| crystal | system | functional | remark | result |
|---|---|---|---|---|
| hydroxylated monoclinic ZrO2(-111), with 4.5 bridging OH per nm² | surface Zr atom (bonded to 6 O, and to Br of the adsorbate; 1.5 Å below the adsorbate-free surface's top heavy atom; one of 2 alike) beside intact adsorbed HfBr4, coverage 0.75 per nm² | r2SCAN ΔSCF on r2SCAN+rVV10 geometries | its lab check passed, but had no case like this; its calibration, in a metal, may not carry over; a bond of the surface opens; less sure for a transition metal in a compound | Zr 3d5/2 core-level binding energy (CLBE, from the surface's pre-adsorption vacuum level, aligned to one measured peak) 186.22 eV |
| bare TiN(100) | Zr atom (in Cl3Zr; bonded to 3 Cl, and to N of the surface) of the adsorbed product of the step ZrCl4 → ZrCl3* + Cl*, coverage 0.86 per nm² | r2SCAN ΔSCF on r2SCAN+rVV10 geometries | its lab check passed, but had no case like this; its calibration, in a metal, may not carry over; the product may have lower forms; less sure for a transition metal in a compound | Zr 3d5/2 BE (vs. EF, one-point calibration to experiment) 180.33 eV |